[r2SCAN+D3(BJ)-ATM] In2PAs (space group P3m1), neutral P vacancy (site 3 of 4), 48-atom cell (remark: doubtful: the moment doesn't fit the electron count, so bands are partly filled on this k-mesh): net spin magnetic moment per cell = 0.875 μB, largest on-site spin moment = 0.074 μB
[MACE-MPA-0 (machine-learned potential)] SrCaHgAs2 (space group Cmc21) (remark: without LO-TO splitting): top zone-centre optical mode = 216 cm-1
[HISS] Mg4Au3In (space group R-3m), (10-10) surface, 6.8 Å film (remark: doubtful: it includes the strain energy of another functional's geometry): specific surface energy = 0.87 J/m^2
[r2SCAN] Na2SiTeO6 (space group R3, no. 146), vanadium atom occupying a Te lattice site, 1 of 4 replaced: net spin magnetic moment per cell = 1 μB, largest on-site spin moment = 0.162 μB
[PBEsol] MgHgZn2Te4 (11-20) surface (space group P3m1, no. 156), film thickness 11.0 Å: specific surface energy = 0.23 J/m^2
[r2SCAN+SOC] Ga4BAs3Sb2 (11-20) surface (space group R3m, no. 160), film thickness 4.0 Å: specific surface energy = 0.50 J/m^2
[PET-OMat-S (machine-learned potential)] BaRu2Ge2 (space group Fddd, no. 70): average volume per atom = 22.1 Å^3/atom
[SOGGA] ZrNi2Si2 (space group I4/mmm, no. 139), Pb atom occupying a Ni lattice site, 1 of 10 replaced: ΔE_sub = 4.55 eV
[r2SCAN] TlFeF6 (space group R-3, no. 148), neutral Li in an interstitial position, 32-site supercell: net spin magnetic moment per cell = 19 μB, largest on-site spin moment = 4.185 μB
[TM] TaVO5 (space group Pmc21), neutral O vacancy (site 2 of 5), 28-atom cell: net spin magnetic moment per cell = 2 μB, largest on-site spin moment = 0.429 μB
[r2SCAN] CdHgSe2 (space group I-42d, no. 122): theoretical HOMO-LUMO gap = 0.175 eV
[PBEsol] Ca3In3Sn2 (space group Cmcm), (110) surface, 8.7 Å film: density of states within about 0.2 eV of the Fermi energy = 0.613 states/eV per atom